Calculated properties

r2SCAN meta-GGA run on LiB in Pn-3m finished: net magnetization = 0.00 μB/atom
r²SCAN+rVV10 run on NaOH·3H2O in P21 finished: net magnetization = 0.00 μB/atom
r²SCAN+rVV10 run on Li2SnSe3 in P-31m finished: net magnetization = 0.00 μB/atom
GGA-PBE run on Nb3B8 in C2/m finished: net magnetization = 0.00 μB/atom
HSE06 hybrid DFT run on TlLa2Cl7 in C2/m finished: net magnetization = 0.00 μB/atom
HSE06+D3 run on PI5 in P63/mmc finished: net magnetization = 0.00 μB/atom
r²SCAN+D4 run on PH2F3 in R3 finished: net magnetization = 0.00 μB/atom
r2SCAN meta-GGA run on LiAlS2 in P3221 finished: net magnetization = 0.00 μB/atom
r²SCAN+U run on Ba2CeUO6 in C2/m finished: net magnetization = 0.00 μB/atom
r2SCAN meta-GGA run on RbBaHgBi in F-43m finished: net magnetization = 0.00 μB/atom
r2SCAN meta-GGA run on LiZn2AlS4 in Pmn21 finished: net magnetization = 0.00 μB/atom
r²SCAN0 run on LiMgF3 in R-3c finished: net magnetization = 0.00 μB/atom
r²SCAN+rVV10 run on B2SeS in P2/m finished: net magnetization = 0.00 μB/atom
r2SCAN meta-GGA run on NaGe3P3 in Pmc21 finished: net magnetization = 0.00 μB/atom
r2SCAN meta-GGA run on Hg4Cd in P213 finished: net magnetization = 0.00 μB/atom
GGA-PBE run on Cs3CrSe3 in P63/mcm finished: net magnetization = 0.00 μB/atom